monoclinic HfO₂, fourfold O site
functional: PBEsol
nearest-neighbor O–Hf distance: 2.13 Å
O–Hf stretching force constant for the nearest Hf atom: 4.1 eV/Å²
O–Hf distance to the 2nd nearest Hf atom: 2.15 Å
O–Hf stretching force constant for the 2nd nearest Hf atom: 3.5 eV/Å²
interatomic distance r(O–Hf) to the 3rd closest Hf atom: 2.22 Å
O–Hf stretching force constant for the 3rd nearest Hf atom: 0.3 eV/Å²